First-principles data

- monoclinic Ca$_2$Ag$_2$Ge (space group C2/m): DFT (r2SCAN) C$_{abs}$/V of a small sphere in water (400–700 nm) 27 μm²/μm³, C$_{abs}$/V of a small sphere in water (700–1350 nm) 8.2 μm²/μm³
- orthorhombic MgCo$_2$B$_6$ (space group Immm): DFT (r2SCAN) C$_{abs}$/V of a small sphere in water (400–700 nm) 17 μm²/μm³, C$_{abs}$/V of a small sphere in water (700–1350 nm) 4.3 μm²/μm³